Relaxed structures from a DFT study of NiCp2 adsorbed on bare CoSi2(111), ending in a Si-Co-Si trilayer

They can include metastable forms and reference structures, such as a clean host or a free molecule. Learned potentials proposed many of the starting structures, and made any amorphous part.

A slab (C10Co27H10NiSi54), relaxed in r2SCAN+rVV10 with the first 27 atoms held:
102
Lattice="11.2586 0 0 -5.6293 9.7502 0 0 0 29" pbc="T T F"
Si 0 0 5
Si 3.753 0 5
Si 7.506 0 5
Si -1.876 3.25 5
Si 1.876 3.25 5
Si 5.629 3.25 5
Si -3.753 6.5 5
Si 0 6.5 5
Si 3.753 6.5 5
Co 0 2.167 5.766
Co 3.753 2.167 5.766
Co 7.506 2.167 5.766
Co -1.876 5.417 5.766
Co 1.876 5.417 5.766
Co 5.629 5.417 5.766
Co -3.753 8.667 5.766
Co 0 8.667 5.766
Co 3.753 8.667 5.766
Si 1.876 1.083 6.532
Si 5.629 1.083 6.532
Si 9.382 1.083 6.532
Si 0 4.333 6.532
Si 3.753 4.333 6.532
Si 7.506 4.333 6.532
Si -1.876 7.583 6.532
Si 1.876 7.583 6.532
Si 5.629 7.583 6.532
Si 0.004 2.186 8.034
Si 3.742 2.17 8.039
Si 7.517 2.181 8.037
Si -1.878 5.407 8.038
Si 1.874 5.406 8.046
Si 5.638 5.405 8.036
Si -3.742 8.643 8.04
Si 3.766 8.649 8.047
Si -0.004 8.652 8.045
Co 1.864 1.076 8.81
Co 5.629 1.089 8.836
Co 9.403 1.089 8.821
Co 5.646 7.562 8.844
Co -0.002 4.343 8.853
Co 3.754 4.33 8.85
Co 7.507 4.33 8.852
Co -1.861 7.562 8.876
Co 1.873 7.568 8.879
Si 3.746 0 9.541
Si 7.516 0.013 9.496
Si 1.874 3.242 9.595
Si -1.872 3.251 9.633
Si 5.637 3.254 9.635
Si 3.766 6.488 9.614
Si 5.635 9.732 9.605
Si -3.743 6.485 9.661
Si 0.001 6.484 9.684
Si 1.862 1.066 11.088
Si 5.624 1.089 11.141
Si 9.416 1.086 11.103
Si 0.006 4.315 11.144
Si 3.773 4.31 11.148
Si 7.511 4.32 11.139
Si 5.656 7.55 11.129
Si -1.853 7.536 11.185
Si 1.864 7.519 11.186
Co 1.899 9.736 11.735
Co -1.9 9.741 11.796
Co -1.864 3.228 11.939
Co 1.878 3.222 11.875
Co 5.639 3.229 11.948
Co 3.765 6.473 11.91
Co -5.616 9.726 11.903
Co 0.001 6.449 12.028
Co -3.741 6.484 11.978
Si 0.014 2.123 12.528
Si 3.741 2.141 12.518
Si 7.523 2.133 12.526
Si -3.751 8.664 12.547
Si -0.007 8.722 12.52
Si 3.772 8.663 12.452
Si -1.91 5.371 12.596
Si 1.905 5.353 12.62
Si 5.641 5.398 12.596
H 1.906 7.392 14.076
C 0.039 8.733 14.479
H -0.428 3.657 14.637
Ni 1.061 6.011 14.651
H -0.888 8.175 14.659
C 1.312 8.033 14.798
C 5.764 0.248 15.209
H 4.972 0.984 15.244
H 2.201 3.502 15.216
C 0.11 4.319 15.297
C 1.515 4.233 15.616
C 2.082 8.876 15.573
C 6.975 0.321 15.838
H 3.112 8.695 15.854
C -0.459 5.383 16.047
H -1.493 5.692 16.025
H 7.341 1.159 16.415
C 1.811 5.28 16.509
C 0.594 6.002 16.753
H 2.782 5.526 16.909
H 0.511 6.894 17.354
